First-principles data

| Crystal | Symmetry | Method | Remark | Energy relative to the Pmmn ordering [meV per atom] |
|---|---|---|---|---|
| TeSeO4 | C2 | HSE06+D3(BJ) | doubtful: it includes the strain energy of another functional's geometry | -5.513 |
| monoclinic AsLa2Se | C2/c | r²SCAN+SOC | doubtful: it includes the strain energy of another functional's geometry | -4.487 |
| Mg2SSe | P4/mmm | PET-MAD-S 1.6 (machine-learned potential) | - | 10.96 |
| orthorhombic MoNbSe4 | Amm2 | r2SCAN | doubtful: it includes the strain energy of another functional's geometry | 2.136 |
| orthorhombic GeSc2Se | Fmmm | SOGGA | doubtful: it includes the strain energy of another functional's geometry | -4.339 |
| MoNbS4 | Amm2 | mBEEF | doubtful: it includes the strain energy of another functional's geometry | 6.561 |